DFT results

| formula | space group | lab value | functional | result |
|---|---|---|---|---|
| CsNaCd3S4 | R3m | - | DFT (r2SCAN) | density 4.27 g/cm³; cohesive energy 2.82 eV/atom |
| Pb2InBr5 | I4/mcm | - | r2SCAN+rVV10 | density 6.31 g/cm³; energy above competing phases 7 meV/atom; cohesive energy 3.01 eV/atom |
| orthorhombic RbClO4 | - | density = 3.014 g/cm³ (orthorhombic, single crystal) | r2SCAN+rVV10 | density 3.22 g/cm³; energy above competing phases 0 meV/atom; cohesive energy 3.06 eV/atom |
| SmCrO4 | I41/amd | - | DFT (PBE) | density 5.19 g/cm³; energy above competing phases -47 meV/atom; states at Fermi level 0.82 per eV per atom |
| LiBaBi | Pnma | - | DFT (PBE) | density 5.98 g/cm³; cohesive energy 2.87 eV/atom |
| Fe2CoB | Pnma | - | DFT (PBE) | density 7.79 g/cm³; energy above competing phases 51 meV/atom; cohesive energy 5.47 eV/atom; states at Fermi level 0.93 per eV per atom |
| PaPtSi | I41md | - | DFT (r2SCAN) | density 12.70 g/cm³; cohesive energy 6.61 eV/atom; states at Fermi level 1.022 per eV per atom |
| Sr2AuBi | Fm-3m | - | r2SCAN+rVV10 | density 7.80 g/cm³; energy above competing phases 39 meV/atom; cohesive energy 3.53 eV/atom |